Simulation summary

clean (111)-oriented platinum surface, one impact of a neutral 14.3 eV Xe atom, incident at 45° from the normal, on a line that passes 0.88 Å from Pt at the top and 1.29 Å from Pt at the top, slab at 0 K by r2SCAN molecular dynamics (remark: one trajectory, not a mean) → maximum depth d<sub>max</sub> of Xe below the topmost host atom (negative above it) -1.67 Å, shortest distance reached between the projectile and any platinum atom 1.96 Å, highest single-atom platinum recoil energy in the target 5.86 eV